Computed values

gaseous Sn(OH)(acac), name: (acetylacetonato)(hydroxo)tin | ωB97X-D3(BJ) | shortest distance from the central tin atom to a ligand oxygen atom: 1.986 Å | longest Sn–O distance from the central atom to a ligand: 2.161 Å | min ∠O-Sn-O: 82 ° | widest O–Sn–O angle: 92 °
gaseous Sn(acac)2⁻, doublet, anion of: bis(acetylacetonato)tin | ωB97X-D3(BJ) | shortest distance from the central tin atom to a ligand oxygen atom: 2.059 Å | longest Sn–O distance from the central atom to a ligand: 2.718 Å | min ∠O-Sn-O: 71 ° | widest O–Sn–O angle: 151 °
gaseous Sn(OtBu)4⁻, doublet, anion of: tetrakis(tert-butoxo)tin | ωB97X-D3(BJ) | shortest distance from the central tin atom to a ligand oxygen atom: 2.012 Å | longest Sn–O distance from the central atom to a ligand: 2.106 Å | min ∠O-Sn-O: 91 ° | widest O–Sn–O angle: 169 °
gaseous SnO2⁺, doublet, cation of: tin dioxide | ωB97X-D3(BJ) | shortest distance from the central tin atom to a ligand oxygen atom: 1.769 Å | longest Sn–O distance from the central atom to a ligand: 1.914 Å | bond angle ∠(O–Sn–O): 180 °
gaseous [Sn(OH)4]2 | PBE0-D3(BJ) | shortest Sn-O distance, centre to ligand: 1.951 Å | maximum Sn-O distance between the central atom and its ligands: 2.180 Å | q(Sn) of the central atom, IAO: 1.86 e | net Bader charge on the Sn center: 2.54 e | intramolecular distance between the two central atoms: 3.409 Å
gaseous Sn(acac)2, name: bis(acetylacetonato)tin | ωB97X-D3(BJ) | shortest distance from the central tin atom to a ligand oxygen atom: 2.134 Å | longest Sn–O distance from the central atom to a ligand: 2.272 Å | min ∠O-Sn-O: 77 ° | widest O–Sn–O angle: 147 °